First-principles data

trigonal Ca2YbSb2 (P-3m1, #164); r²SCAN+rVV10; occupied Sb 5p band centre relative to the VBM: -2.60 eV
tetragonal Al2TeS4 (I4/m, #87); r²SCAN; occupied S 3p band centre relative to the VBM: -3.03 eV
monoclinic GdSBr (P21/c, #14); r²SCAN+rVV10; occupied Br 4p band centre relative to the VBM: -2.44 eV
LaRhSe3 (Pnma); r²SCAN; occupied Se 4p band centre relative to the VBM: -3.42 eV